CdZn3S3Se (Cm)
functional: DFT-LDA
harmonic average of the effective mass of holes over crystal directions: 0.310 mₑ

ScGa2In3N6 (C2/m), +1% uniaxial strain along [001]
functional: DFT (r2SCAN)
harmonic average of the effective mass of holes over crystal directions: 0.610 mₑ
ΔE vs. the undeformed cell: 1.056 meV atom⁻¹
σ (uniaxial, tension positive): 3.099 GPa